With SevenNet-l3i5 (machine-learned potential), we obtain for TiMoRu (P4/nmm) a shear modulus (Hill average) of 45.42 GPa, a Young's modulus (Hill average) of 127.4 GPa, an elastic constant C11 of 278.9 GPa, an elastic constant C12 of 202.7 GPa, an elastic constant C13 of 195.3 GPa and an elastic constant C33 of 227.0 GPa.